DFT results

* 3R-CuInO2: PBEsol (remark: doubtful) static k value 8.8